[the study of adsorption in BEEF-vdW (on RPBE's structures)] CmN (1 0 0) in #225, slab: large: Bayesian error estimate σ for the adsorption energy of hydrogen (BEEF-vdW) = 0.12 eV
[r²SCAN] KFe2Ni in #63: largest atom-resolved magnetic moment = 2.94 Bohr magnetons, magnetization = 0.00 T, absolute value of the spin polarization at EF = 0.00 %, ferromagnetic stabilization energy relative to the lowest competing magnetic order = -6.4 meV per magnetic atom
[r²SCAN] InAlF4 in #15: ε∞ (r2SCAN) = 3.30
[r2SCAN+rVV10] Cs6Pb5InBr18 in #4: formation energy per atom = -1.45 eV atom⁻¹
[r²SCAN] Hf12O23 in P1: G-modulus = 97 GPa, Young's modulus = 247 GPa
[r²SCAN] stillwellite-type SrBPO5: ρ = 3.75 g/cc, decomposition energy (negative if stable) = -25 meV/atom, atomisation energy per atom = 6.10 eV atom⁻¹; vs measured: density 3.77 g/cm³ (trigonal, experimental density)
[r²SCAN] SrYTe2 in #166: magnetic moment = 0.00 Bohr magnetons per atom
[PBEsol] Nb32Ge15B in #8: mean atomic volume = 16.6 A^3/atom
[r²SCAN] Zr3N4 in #176: B0 = 183 GPa; vs measured: Zr3N4 (cubic (c-Zr3N4), I-43d): bulk modulus 219 GPa
[r2SCAN+U] Cu3Ge2Nb2O12 (0 1 0) in #12: γ_surf = 1.00 J m-2
[r²SCAN] YNb3O6 in P63/mcm: G-modulus = 111 GPa, Young's modulus = 274 GPa
[r²SCAN] Y2AlC in #194: formation energy per atom = -0.33 eV atom⁻¹